Calculations on rhombohedral RuReO₆ (R3̄, rhombohedral) with r2SCAN yield a bulk elastic modulus of 44 GPa.
With r2SCAN, we obtain for the (100) surface of CaSc2O4 (Pmmn) a surface energy σ of 1.24 J/m^2.